Calculated properties

Crystal, Symmetry, Method, Result
NaIn5Br6, "C2/m, No. 12", r2SCAN+rVV10, mean Bader basin volume (Na) 9.6 Å³; mean Bader basin volume (In) 29.2 Å³; mean Bader basin volume (Br) 36.8 Å³
DyAl, Pm-3m, r2SCAN, mean Bader basin volume (Dy) 19.1 Å³; mean Bader basin volume (Al) 26.9 Å³
C12H22Cl2CoN2O12, "P-1, No. 2", r2SCAN+U+rVV10, mean Bader basin volume (N) 14.2 Å³; mean Bader basin volume (H) 3.0 Å³; mean Bader basin volume (Co) 9.3 Å³; mean Bader basin volume (C) 8.9 Å³; mean Bader basin volume (O) 17.8 Å³; mean Bader basin volume (Cl) 29.5 Å³
C17H11N3, "P-1, No. 2", r2SCAN+rVV10, mean Bader basin volume (C) 10.1 Å³; mean Bader basin volume (H) 6.8 Å³; mean Bader basin volume (N) 15.8 Å³